With LAK on r²SCAN geometries, we obtain for a Zn atom (bonded to 4 O; 3.97 Å from the defect) at interstitial H (charge -1; as H on metal; nearest metals Ga at 1.5 Å, Ga at 2.6 Å, Zn at 2.9 Å, Zn at 3.0 Å and Ga at 3.1 Å) in amorphous gallium zinc oxide with an atomic Ga:Zn ratio of 1:2 (remark: such values missed their lab check; a learned potential made the glass; usually not the lowest form at this charge; includes a lasting rearrangement of the glass) a quadrupole coupling C_Q of ⁶⁷Zn of 35.9 MHz. Calculations on a Zn atom (bonded to 4 O; 3.07 Å from the defect) at an O vacancy holding one H (charge +1; as H on metal; the missing O was bonded to 1 In, 1 Ga and 1 Zn; nearest metals Zn at 1.9 Å, In at 2.2 Å, In at 3.0 Å, Zn at 3.1 Å and Zn at 3.1 Å) in amorphous In-Ga-Zn-O (In:Ga:Zn = 2:1:3) with LAK on r²SCAN geometries (remark: such values missed their lab check; a learned potential made the glass; includes a lasting rearrangement of the glass; the sign means little, as η is near 1) yield a quadrupole coupling C_Q of ⁶⁷Zn of -19.5 MHz.